Simulation summary

B3LYP run on CuPt-ordered GaP0.5As0.5 (R3m) (remark: doubtful: it includes the strain energy of another functional's geometry) finished: energy difference ΔE with respect to the P-4m2 ordered configuration = 1.487 meV per atom